First-principles data

| compound | space group | system | theory | result |
|---|---|---|---|---|
| Pt$_8$V | #139 | (110) face, 11.7 Å film | DFT-r2SCAN | mean distance to the nearest neighbour 2.654 Å; distance between the film's outermost nuclei 9.684 Å; shortest distance between two atoms 2.596 Å |
| HfTaSSe3 | P3m1 | neutral Hf vacancy, 24-atom cell, from the pure elements | r2SCAN+D3(BJ) | formation energy 7.3 eV |